Simulation summary

Formula, Symmetry, Case, Method, Remark, Result
HfZrO4 (hafnium zirconium oxide), Pc, "Ta(Hf)–Ga(Hf) complex, polar orthorhombic phase, Hf and Zr in alternate (001) planes, charge +1, spin 1/2, about C1 symmetry, nucleus: O with 1 Ga at 2.02 Å, 1 Zr at 2.35 Å and 1 Hf at 2.37 Å, with the most spin", HSE06, "a lower, rearranged state exists", net p spin on the atom (in its PAW sphere) 0.661 electrons
4H-SiC (space group P6₃mc) in which V replaces 2.78% of the C atoms (1.3×10²¹ cm⁻³), -, "dopants neutral and periodically repeated, site with 4 Si nearest neighbours (hexagonal), cell held at the undoped r2SCAN lattice, Wyckoff site symmetry m, SOC off", TASK on r²SCAN geometries, "not checked against measurements; another form is close in energy, and other methods may prefer it; one dopant per cell can't show mixed charge states", number of free carriers per dopant in the host's bands 0.00
MoBr4* dissociation into MoBr3* and Br* on Si-terminated Mo3Si(110) with 5.9 preadsorbed I atoms per nm², -, supercell area of 1.35 nm², harmonic transition-state theory on optB88-vdW//rev-vdW-DF2, "the same calculation in rev-vdW-DF2 missed its lab check on clean surfaces' barriers; any barrier to entering the layer is left out; may be too fast, as any rise to the separated fragments isn't counted", "log10 of the reaction probability per collision from the gas (300 °C, if the layer doesn't block it) -6.6"
Hf(cyclo[C(CH2)CHCHCHCH]) adsorbed on Hf/N-terminated HfN(100), -, -, rev-vdW-DF2, -, shortest bond from adsorbate Hf to surface N 2.14 Å; shortest bond from adsorbate Hf to surface Hf 3.08 Å; shortest bond from adsorbate C to surface Hf 2.56 Å; longest Hf-C bond length within the adsorbate 2.63 Å; longest C-C bond length within the adsorbate 1.47 Å